HSE06 ΔSCF on r²SCAN+rVV10 geometries run on (2×1)-reconstructed Si(100) surface with each dimer atom capped by one H, Ti atom (in C6H18N3Ti; bonded to 3 N, and to Si of the surface) of the adsorbed product of the step Si-H* + Ti(NMe2)4 → Si-Ti(NMe2)3* + HNMe2, surface coverage 0.85 nm⁻² (remark: not checked against measurements; the product may have lower forms; less sure for a transition metal in a compound) finished: core-level Ti 2p3/2 binding-energy shift (relative to Ti bonded to 4 N in gaseous Ti(NMe2)4) = -0.44 eV
ωB97X-D3(BJ) run on gaseous Ta(SH)2⁻, triplet, anion of: bis(sulfanyl)tantalum (remark: a ground state's spin is unsure) finished: Ta-S distance (center to ligand) = 2.379 Å, S-Ta-S angle = 164 degrees
harmonic transition-state theory on r²SCAN+rVV10//rev-vdW-DF2 run on the reaction CHC* → C2* + H* on Ni/Si-terminated NiSi(111) (remark: the same calculation in rev-vdW-DF2 missed its lab check on barriers; the surface itself rearranges) finished: log10 of the forward rate constant in s⁻¹ (200 °C) = 5.1, log10 of the forward rate constant in s⁻¹ (300 °C) = 6.6, log10 of the forward rate constant in s⁻¹ (400 °C) = 7.7, log10 of the backward rate constant in s⁻¹ (300 °C, per site at unit coverages) = 4.4
rev-vdW-DF2 run on Nb2Cl10 sublimation to NbCl5 vapor (per 1/2 mol of Nb2Cl10), molecular solid, space group: P21/c, formula units per primitive cell: 2 (remark: this method missed its lab check on differences between like compounds; this functional's sublimation energies depend on the pseudopotentials) finished: static sublimation energy (no vibrations) = 85.5 kJ/mol, sublimation enthalpy at 298 K = 80.6 kJ/mol
r²SCAN ΔSCF on r²SCAN+rVV10 geometries run on (101) face of alpha-cristobalite SiO2 carrying 4.9 hydroxyls per square nanometre as single silanols, C atom (in C13H17Hf; bonded to 3 H and C; one of 2 alike) of the adsorbed product of the step O-H* + Hf(MeCp)2Me(OMe) → O-Hf(MeCp)2Me* + MeOH, surface coverage 0.61 nm⁻² (remark: its lab check passed, but had no case like this; the product may have lower forms) finished: core-level C 1s binding energy (from the vacuum level of the adsorbate-free surface, calibrated to one measured line) = 290.18 eV
binary-encounter-Bethe (BEB) theory on Hartree-Fock orbitals with an ωB97M-V threshold run on gaseous HCOCl, name: formyl chloride (remark: not checked against measurements) finished: total electron-impact ionization cross section at 100 eV = 6.10 Å², total electron-impact ionization cross section at 200 eV = 5.01 Å², total electron-impact ionization cross section at 500 eV = 3.02 Å², total electron-impact ionization cross section at 1000 eV = 1.85 Å²
PBE0-D3(BJ)/SMD//B3LYP-D4 run on Si(OSiH3)3-NHSiH3 + F⁻ reaction in water (Si–N cleavage, silicon oxynitride cluster model), 3 added explicit waters, c(etchant) = 1 mol/L, along the associative path (remark: this method missed its lab check; the change with temperature is unreliable; ωB97M-V's Si-N barriers are far below those from measured etch rates) finished: log10 of the Eyring rate per bond in s⁻¹ (80 °C, 1 mol/L of etchant) = -0.7
HSE06 on r²SCAN geometries run on a-In–Ga–Zn–O with cation ratio In:Ga:Zn = 5:1:6, In atom (bonded to 6 O; 3.56 Å from the defect) at an O vacancy holding two H (charge 0; as two H on metals; the missing O was bonded to 1 In and 3 Zn; nearest metals Zn at 1.9 Å, Zn at 1.9 Å, In at 2.1 Å, Zn at 2.2 Å and In at 3.6 Å) (remark: such values missed their lab check, which had only other elements; a learned potential made the glass; the sign means little, as η is near 1) finished: quadrupole coupling C_Q of ¹¹⁵In = 177 MHz